Calculated properties

ωB97M-V/SMD//B3LYP-D4 gives the breaking of the Ge–Cl bond in Ge(OH)₃-Cl by aqueous HF₂⁻ (extra explicit waters: 3, etchant: 1 M, mechanism: associative) (remark: this method missed its lab check; the change with temperature is unreliable) an activation free energy at 80 °C (largest rise from the reactants or any earlier minimum) of 26.6 kJ mol⁻¹ and a log10 of the Eyring rate constant per bond (s⁻¹) at 80 °C and 1 M etchant of 8.9.